1. gaseous pentacarbonyliron (Fe(CO)5), Fe atom (bonded to 5 C), isolated-molecule calculation: r2SCAN+rVV10 length of the Fe–C bond 1.79 Å